First-principles data

| Compound | Space group | Theory | Remark | Result |
|---|---|---|---|---|
| monoclinic NiTeO₄(010) surface | P2₁/c, #14 | r2SCAN+U | - | surface formation energy 1.16 J/m^2 |
| monoclinic MnVOF₅·4H₂O | P2₁, #4 | r2SCAN+U+rVV10 | the magnetic order is undecided | site magnetic moment (max.) 4.09 Bohr magnetons; magnetization 0.00 T; energetic preference for ferromagnetism over the lowest-lying alternative ordering -1 meV per magnetic atom |